According to LAK on r²SCAN geometries, an In atom (neighbours O at 2.11, 2.14, 2.15, 2.15, 2.18 and 2.34 Å; nearest metal Ga at 3.07 Å; 4.5 Å from the defect) at interstitial H (charge 0; as H on metal; nearest metals Zn at 1.7 Å, In at 2.1 Å, In at 2.7 Å, In at 3.1 Å and Ga at 3.3 Å) in amorphous InGaZnO$_{4}$ (a-InGaZnO$_{4}$) (remark: a learned potential made the glass; the structure isn't a minimum in HSE06; the isotropic part lacks core polarization; this form is never the stable one in HSE06) has an isotropic hyperfine constant A$_{iso}$ of ¹¹⁵In of -45.2 MHz, a ¹¹⁵In hyperfine interaction along the principal axis of weakest coupling of -34.4 MHz, a principal hyperfine parameter A$_{ii}$ of ¹¹⁵In (second largest in magnitude) of -50.5 MHz and a ¹¹⁵In hyperfine coupling tensor principal component (largest in magnitude) of -50.7 MHz.
At the r²SCAN-D4//ωB97X-D3(BJ) level, the gas-phase dissociative ionization e⁻ + GeH(NH2)2 → GeH(NH2)⁺ + NH2 + 2 e⁻ (remark: not checked against measurements) shows a minimum energy thermochemically required for the reaction at 0 K of 10.50 eV.
At the LDA level, Pca2₁ ZrO$_{2}$ with 6.25% Ce on the cation sites (uniform switching through the tetragonal structure, (001) film, ε$_{biax}$ = +1%, one quasirandom Zr$_{30}$Ce$_{2}$O$_{64}$ cell) (remark: the same calculation in r2SCAN+rVV10 missed its lab check; real films switch at far lower fields) shows an E$_{c}$,int from the path's maximum slope, forward direction of 8.6 MV/cm and an intrinsic switching field from the maximum slope of the energy path, backward of 8.2 MV/cm.
According to HSE06 on r²SCAN geometries, the metal with the most spin at an O vacancy (charge +1) in amorphous multicomponent oxide with In, Ga and Zn cations in a mole ratio of 5:1:6 (remark: not checked against measurements; a learned potential made the glass; the isotropic part lacks core polarization; such forms are almost never the stable ones; most sites may ionize in a larger cell) has an isotropic ⁶⁷Zn hyperfine coupling (mean over 4 sites where that is Zn) of 200 MHz, an isotropic ⁶⁷Zn hyperfine coupling (lowest of 4 sites where that is Zn) of 154 MHz, an isotropic ⁶⁷Zn hyperfine coupling (highest of 4 sites where that is Zn) of 268 MHz and a scatter (1σ) of the isotropic ⁶⁷Zn hyperfine coupling (over 4 sites where that is Zn) of 52 MHz.
According to HSE06, the C-P pair (CSi–PSi) in alpha-quartz silicon dioxide [P3$_{2}$21, #154] (charge 0, spin 1/2, about C1 symmetry, nucleus: P with 4 O at 1.45 to 1.58 Å, part of the defect, 4.01 Å from the atom with the most spin) (remark: this charge is never the stable one) has a Voronoi spin population of the atom of 0.000 electrons.
At the rev-vdW-DF2 level, CH$_{2}$CHCH on Al/Co-terminated CoAl(110) shows a q$_{Bader}$(ads) of -0.87 e, an adsorption-induced work function shift Δφ for a surface area of 0.91 nm² per adsorbate of -0.48 eV and a highest unscaled harmonic adsorbate frequency ω$_{max}$ of 3070 cm⁻¹.
At the r²SCAN+rVV10 level, ZrO$_{2}$:Ga (6.25 cat%) in the monoclinic P21/c phase with compensating V_O on 1.56% of sites (in-plane lattice fixed to the polar phase's (001) plane at -2% biaxial strain, most stable orientation of this phase, one Zr$_{30}$Ga$_{2}$O$_{63}$ special quasirandom structure) (remark: not checked against measurements) shows a shortest pseudocubic lattice parameter of 4.950 Å, an intermediate pseudocubic lattice parameter of 5.156 Å and a maximum pseudocubic lattice parameter of 5.367 Å.
According to LDA, polar Pca2₁ Hf$_{0.5}$Zr$_{0.5}$O$_{2}$ with cation-site Sc and anion-site F fractions of 6.25% and 3.12% respectively (zero stress, single Hf$_{15}$Zr$_{15}$Sc$_{2}$O$_{62}$F$_{2}$ SQS cell, homogeneous polarization switching with polar and spacer layers interchanged) (remark: not checked against measurements) has a total energy change on polarization reversal with the dopant configuration frozen of 36.3 meV per formula unit and a switched charge density along c divided by two (P$_{s}$) of 54.5 μC cm⁻².
At the ωB97X-D3(BJ) level, gaseous RuCl(CO) (name: carbonylchlororuthenium) (remark: a ground state's spin is unsure) shows a ZPVE of 0.235 eV, a lowest normal-mode frequency (harmonic) of 28 cm⁻¹ and a largest harmonic wavenumber of 2132 cm⁻¹.
According to rev-vdW-DF2, the elementary step TiHNF* → TiNF* + H* at the N/Ti-terminated (100) surface of TiN (remark: this method puts whole depositions too far uphill) has a ΔE$_{rxn}$ (species adsorbed separately) of 1.26 eV.
According to LAK ΔSCF on r²SCAN geometries, an O atom (bonded to 2 Ta at 1.80 to 2.13 Å with an angle of 145°; 3.7 Å into the amorphous Ta2O5 from the electrode's outer plane) in a stack of amorphous Ta$_{2}$O$_{5}$ sandwiched between TiN(001) electrodes (remark: atoms' shifts narrowly missed their lab check; one small model of the interface; the shift's zero is unsure by a few tenths of an eV) has an O 1s core-level shift with respect to the mean binding energy in a-Ta$_{2}$O$_{5}$ 3–5.5 Å from the metal of -0.36 eV.
According to PBE0-D3(BJ), the gas-phase reaction SiMe3(OtBu) → SiMe3(OH) + Me2C=CH2 has an imaginary frequency of the transition state (absolute value) of 1474 cm⁻¹, a TS C-H bond distance (cleaving bond) of 1.267 Å, a TS O-C bond distance (cleaving bond) of 2.124 Å and a transition-state O-H bond length (bond being formed) of 1.387 Å.